DFT results

When (100) cleavage through a layer of substitutional Au on Mo sites in Mo (molybdenum) in Im3̄m, cubic (2.52 Au atoms/nm² (1 per 4 primitive surface cells), charge-neutral supercell, cleaved between atomic layers 1.58 Å apart) is calculated with r²SCAN (remark: not checked against measurements; r2SCAN probably overstates the clean faces' magnetism), the change in the rigid work of separation per Au atom (from the pure crystal's) is -2.89 eV, the peak traction (in rigid separation) is 36.8 GPa and the relative change in the peak traction (from the pure crystal's) is -14.3 %.